* WO₃ (Pm3̄m, No. 221): DD-RSH-CAM computed largest E_g near the Fermi energy 2.038 eV, computed occupied-unoccupied gap 2.038 eV; vs observed: WO3 (P21/c): band gap 2.7 eV